First-principles data

## Ba2AsI (R3m, #160)
hybrid DFT (HSE06) results
remark: doubtful: it includes the strain energy of another functional's geometry
ΔHf: -1.69 eV atom⁻¹

## Mg2Zn2S3Te (Cmmm, #65)
DFT (PBEsol) results
lowest ω_opt(Γ) (< 0 if imaginary): -112.9 cm⁻¹

## Mg3Zn2Se5 (I-4m2)
hybrid DFT (HSE06) results
calculated electronic band gap: 3.03 eV

## Sn2GePb5 (Cmm2, #35), +1% biaxial strain in the (001) plane
PET-OMAD-S (machine-learned potential) results
volume per atom: 37.4 Å^3/atom

## MgCdZnMoO6 (R3, #146)
SevenNet-l3i5 (machine-learned potential) results
lowest ω_opt(Γ) (< 0 if imaginary): 58.49 cm⁻¹

## Mg2Pd2Al (Immm, #71), +0.5% uniaxial strain along [001]
DFT (PBEsol) results
lowest ω_opt(Γ) (< 0 if imaginary): 84.34 cm⁻¹

## NaCl2 (C2/m, #12)
DFT (PBEsol) results
remark: without LO-TO splitting
highest-frequency Γ mode without LO–TO splitting: 405 cm⁻¹

## ordered W0.75Mo0.25C (Amm2, #38)
BEEF-vdW results
DOS within ~0.2 eV of EF: 0.167 states/eV per atom

## TiCoIrAl (Pmmm, #47), on the lattice of TiCoNiAl
DFT (r2SCAN) results
DOS within ~0.2 eV of EF: 0.313 states/eV per atom
average vF: 4.484 10⁵ m/s
spin polarisation of the electronic states near the Fermi level: 82.33 %
largest local spin magnetic moment μ_spin: 1.159 μ_B

## Al5P2As3 (I-4m2)
PBEsol+D3(BJ) results
remark: doubtful
average electron effective mass: 0.32 m0

## LaNiGa5 (P4/mmm, #123)
hybrid DFT (HSE06) results
lowest ω_opt(Γ) (< 0 if imaginary): 47.43 cm⁻¹

## Zr4SnPN2 (P-6m2)
hybrid DFT (HSE06) results
DOS within ~0.2 eV of EF: 0.267 states/eV per atom
Voigt–Reuss–Hill shear modulus: 94.68 GPa
polycrystalline Young's modulus (Hill): 239.2 GPa
stiffness matrix element C11: 267.0 GPa
stiffness matrix element C12: 117.1 GPa
stiffness matrix element C13: 110.8 GPa